DFT (r2SCAN) run on tetragonal TiVN [P4/nmm] finished: lattice parameter a = 3.038 angstrom, unit-cell parameter c = 7.137 angstrom, calculated density = 5.688 g/cm^3, nearest-neighbor distance averaged over all atoms = 1.987 angstrom